Computed values

Q: What does MS1 give for Al2In2NAs3 (space group #25) (same cell size and shape as In2Al2NP3)?
A: The electronic density of states near the Fermi level (within about 0.2 eV) is 0.023 states/eV per atom.

Q: What does HSE06+D3 give for N (space group #4) (at 2 GPa)?
A: The cell volume per atom is 16.7 A^3/atom.

Q: What does PET-MAD-S 1.6 (machine-learned potential) give for K5HF4 (space group R-3m)?
A: The B_0 is 29 GPa.

Task: estimate the HSE06 result for Pb4GeS2Se3 (space group R-3m).
Answer: E_form -0.49 eV atom⁻¹

Task: estimate the PBEsol result for InPS2 (space group #166).
Answer: calculated bandgap energy 0.00 eV

Task: estimate the r2SCAN result for Y3SiN (space group Pm-3m).
Answer: polycrystalline shear modulus in the Voigt-Reuss-Hill approximation 68.32 GPa, Young's modulus (Voigt–Reuss–Hill average) 167.2 GPa, stiffness matrix element C11 213.1 GPa, stiffness matrix element C12 44.93 GPa, stiffness matrix element C44 59.44 GPa and Poisson's ratio from the Hill-averaged bulk and shear moduli 0.224

Task: estimate the PET-OMat-S (machine-learned potential) result for NbLaB4 (space group #191).
Answer: B_0 212 GPa

Task: estimate the PET-OMat-S (machine-learned potential) result for MoTaC2 (space group #187).
Answer: cell volume per atom 11.0 A^3/atom